Crystal & Symmetry & Method & Result & observed \\
\hline
ZrSiSb & Cmcm & r2SCAN meta-GGA & density 6.45 g/cm³; energy above competing phases 275 meV/atom; cohesive energy 4.68 eV/atom; states at Fermi level 0.46 per eV per atom & - \\
Hg$_{2}$NiPdS$_{4}$ & C2/c & r2SCAN+rVV10 & density 7.17 g/cm³; energy above competing phases 44 meV/atom; cohesive energy 3.22 eV/atom & - \\
Li$_{2}$Cu$_{2}$HfS$_{4}$ & P222 & DFT (PBE) & density 4.16 g/cm³; energy above competing phases 55 meV/atom; cohesive energy 4.19 eV/atom & - \\
FeCo3H & Pm-3m & DFT (PBE) & density 8.39 g/cm³; energy above competing phases 49 meV/atom; cohesive energy 4.43 eV/atom; states at Fermi level 1.00 per eV per atom & - \\
Cs$_{2}$In$_{3}$Br$_{9}$ & P$\bar{3}$m1 & r2SCAN+rVV10 & density 4.75 g/cm³; energy above competing phases 31 meV/atom; cohesive energy 2.92 eV/atom & - \\
HgCr2Se4 & Fd-3m & r2SCAN+rVV10 & density 6.59 g/cm³; energy above competing phases -27 meV/atom; cohesive energy 3.42 eV/atom; states at Fermi level 0.00 per eV per atom & - \\
PdHg$_2$I$_6$ & P-1 & vdW-DF3-opt2 & density 6.40 g/cm³ & - \\
AlCrF$_{5}$ & C2/m & r2SCAN+U & density 3.13 g/cm³ & - \\
Cs$_{2}$AgH & R$\bar{3}$m & r2SCAN+rVV10 & density 3.91 g/cm³; energy above competing phases 141 meV/atom; cohesive energy 1.77 eV/atom & - \\
Gd2S3-type scandium sesquioxide & - & DFT (PBE) & density 4.33 g/cm³; cohesive energy 6.89 eV/atom & Sc2O3 (Ia-3): density = 3.864 g/cm³ (powder, given as specific gravity), cohesive energy = 7.07 eV per atom (heats of formation) \\
FeIr & P$\bar{6}$m2 & r2SCAN meta-GGA & density 15.56 g/cm³; energy above competing phases 108 meV/atom; cohesive energy 5.99 eV/atom; states at Fermi level 0.68 per eV per atom & - \\
VCuAl & Imma & r2SCAN meta-GGA & density 5.96 g/cm³; cohesive energy 4.20 eV/atom; states at Fermi level 0.64 per eV per atom & - \\
ScAl$_{4}$CON$_{3}$ & R3m & r2SCAN meta-GGA & density 3.38 g/cm³; cohesive energy 5.88 eV/atom; states at Fermi level 0.167 per eV per atom & - \\
NiMnF$_{4}$ & C2/c & r2SCAN+U & density 4.60 g/cm³; energy above competing phases 81 meV/atom & - \\
CsMgH$_{3}$ & R$\bar{3}$m & r2SCAN meta-GGA & density 3.20 g/cm³; energy above competing phases -1 meV/atom; cohesive energy 2.21 eV/atom & - \\
NH$_{2}$Cl$_{3}$ & P2$_{1}$/m & r2SCAN+D4 & density 2.13 g/cm³; energy above competing phases 257 meV/atom & - \\